Simulation summary

Calculations on Cm$_6$TeO$_{12}$ in R$\bar{3}$, No. 148 with r²SCAN yield a shear modulus of 61.7 GPa, a Young's modulus of 161 GPa, a Poisson ratio of 0.31, a density of 10.5 g/cm³, a hydrostatic bulk modulus of 139 GPa and a universal anisotropy index of 0.05.
With r2SCAN+rVV10, we obtain for YSc3Sb4 in Cmmm an elastic constant (C11) of 122 GPa, an elastic constant (C12) of 23.4 GPa, an elastic constant (C13) of 65.5 GPa, an elastic constant (C22) of 164 GPa, an elastic constant (C23) of 23.0 GPa and an elastic constant (C33) of 122 GPa.
With r2SCAN+U, we obtain for Ba$_2$NiFe$_{10}$Sn$_2$O$_{22}$ in P$\bar{3}$m1, No. 164 a calculated least direct gap slope with log volume of 3.41 eV, a log moment slope with log volume of 0.07 and a hydrostatic bulk modulus of 144 GPa.
Calculations on CrMo$_2$Se$_4$S$_2$ in Pc, No. 7 with r2SCAN+rVV10 yield an elastic constant (C44) of 67.7 GPa, an elastic constant (C55) of 16.1 GPa, an elastic constant (C66) of 15.0 GPa, an elastic constant (C15) of -0.6 GPa, an elastic constant (C25) of -0.8 GPa and an elastic constant (C35) of -13.2 GPa.
With r2SCAN+rVV10, we obtain for CmPoBr in P4/nmm an energy above hull of 45 meV/atom, a cohesive energy of 4.24 eV/atom, a density of 9.98 g/cm³, a net moment of 7 μB per formula unit and a formation energy with spin-orbit coupling of -1.462 eV/atom.
Calculations on LiScMgPt intermetallic in F$\bar{4}$3m, No. 216 with r²SCAN yield a mean Bader basin volume (Li) of 3.6 Å³, a mean Bader basin volume (Sc) of 12.4 Å³, a mean Bader basin volume (Mg) of 6.8 Å³ and a mean Bader basin volume (Pt) of 45.4 Å³.
Calculations on Ca2LaRh in Cmcm with r²SCAN yield a plasma frequency of 1.79 eV, a rms Fermi velocity of 2.92 ×10⁵ m/s, a resistivity times mean free path of 47.7 ×10⁻¹⁶ Ω m², a lowest plasma frequency of 1.64 eV, a highest plasma frequency of 1.89 eV and a resistivity times mean free path along best axis of 41.4 ×10⁻¹⁶ Ω m².
With r²SCAN, we obtain for Mg$_2$Ga$_2$Al$_3$ intermetallic in Cmmm, No. 65 a plasma frequency of 8.61 eV, a rms Fermi velocity of 12.2 ×10⁵ m/s, a resistivity times mean free path of 8.51 ×10⁻¹⁶ Ω m², a lowest plasma frequency of 8.21 eV, a highest plasma frequency of 9.16 eV and a resistivity times mean free path along best axis of 7.68 ×10⁻¹⁶ Ω m².